AcAgO2 (R-3m) by r²SCAN => density 7.18 g/cm³, energy above competing phases 47 meV/atom, cohesive energy 5.34 eV/atom
gallium aluminum oxide GaAlO₃ (No. 148), spin-restricted by r²SCAN+U => density 5.30 g/cm³
Mn6SiB2 (P-6) by r²SCAN => volume 10.4 Å³ per atom
intermetallic NbV₃Cr₄Al₄ (No. 164) by r²SCAN => volume 14.6 Å³ per atom
HfB (Cmcm) by r²SCAN => net moment 0.00 μB per atom
Pa2AlC2 (P4/nmm) by r²SCAN => energy of formation -0.46 eV per atom
Mn₂GeWO₆ (No. 2) by HSE => computed band gap 1.51 eV
indium boride In₄B (No. 12) by r²SCAN => energy of formation 0.07 eV per atom
orthorhombic CrN (No. 59) by GGA-PBEsol => energy of formation -0.59 eV per atom [measured: CrN (cubic, Fm-3m): formation enthalpy = -124 kJ/mol, or -0.643 eV/atom]
iron chromium vanadium oxide FeCrV₂O₈ (No. 1) by r²SCAN+U => bulk modulus 139 GPa
NaLi₂MnAl₃O₇ (No. 160) by r²SCAN+U => magnetisation with spins free to turn 0.00 T, net moment per magnetic atom with spins free to turn 0.00 μB
nickel aluminum hydride Ni₃AlH (No. 221), double counting: fixed, bands: r2scan, kelvin: 600 by r²SCAN+DMFT at 600 K with a fixed double counting => magnetic ions' share of the states at the poorer edge of the gap by DMFT, taken as 0 if there is no gap or a wide band sets it 0.00 %
Au3SbSe4 (P-1) by r²SCAN+rVV10 => net moment 0.00 μB per atom
Ni2ZrTe3 (P21/m), (10-1) surface by r²SCAN+rVV10 => work function 4.88 eV
LaSmSiO₅ (No. 12) by r²SCAN => volume 13.8 Å³ per atom
Cr(OH)Cl₂ (No. 70) by r²SCAN+U => volume 17.4 Å³ per atom